According to PBE, trigonal TiZr2Pb2BaO9 in P3m1, #156 (remark: doubtful: the cell and its end members may not have kept one structure) has an energy of mixing from Pb3Zr2TiO9 and Ba3Zr2TiO9 in the P3m1 structure of 9.033 meV/atom.